{"compound": "C34H16", "space_group": "P21/c", "system": "(001) in-plane biaxial strain of -2.25%", "method": "r²SCAN+D3(BJ)", "reciprocal of the direction-averaged inverse hole effective mass [mₑ]": 2.430}
{"compound": "cesium manganese fluoride (Cs2MnF6)", "space_group": "P-3m1", "system": "(0001) in-plane biaxial strain of +1%", "method": "DFT (PBEsol)", "remark": "doubtful", "reciprocal of the direction-averaged inverse hole effective mass [mₑ]": 9.133}
{"compound": "lithium bismuth tantalum oxide (LiBi4Ta3O14)", "space_group": "C2/c", "method": "r²SCAN+D3(BJ)", "reciprocal of the direction-averaged inverse hole effective mass [mₑ]": 1.266}
{"compound": "B8P6SbAs", "space_group": "Amm2", "system": "-3.6% uniaxial strain along [001]", "method": "r2SCAN meta-GGA", "reciprocal of the direction-averaged inverse hole effective mass [mₑ]": 0.319, "elastic strain energy [meV atom⁻¹]": 15.41, "applied uniaxial stress (σ > 0 for tension) [GPa]": -10.63}
{"compound": "Br4Cd2I4PbSn", "space_group": "P-1", "system": "(100) in-plane biaxial strain of +1.5%", "method": "DFT-LDA", "reciprocal of the direction-averaged inverse hole effective mass [mₑ]": 1.294}
{"compound": "lithium gold iodide (Li3AuI4)", "space_group": "Amm2", "system": "same cell size and shape as Li3AgI4", "method": "DFT (PBEsol)", "reciprocal of the direction-averaged inverse hole effective mass [mₑ]": 0.637}
{"compound": "AsOF", "space_group": "Cc", "system": "at 8 GPa", "method": "rVV10", "reciprocal of the direction-averaged inverse hole effective mass [mₑ]": 1.262}
{"compound": "cesium tin lead selenide (Cs2SnPbSe6)", "space_group": "P1", "method": "DFT (PBEsol)", "reciprocal of the direction-averaged inverse hole effective mass [mₑ]": 1.621}